First-principles data

An O atom (bonded to 1 In and 3 Zn; 2.67 Å from the defect) at an O vacancy holding two H (charge 0; as two H on metals; the missing O was bonded to 1 In, 1 Ga and 2 Zn; nearest metals Ga at 1.8 Å, Zn at 2.0 Å, In at 2.2 Å, Zn at 2.3 Å and In at 3.6 Å) in amorphous InGaZnO4 (cooled at 270 K/ps) was studied in HSE06 on r2SCAN geometries (remark: such values missed their lab check; a learned potential made the glass), where its ¹⁷O quadrupolar coupling constant C_Q equals 1.25 MHz.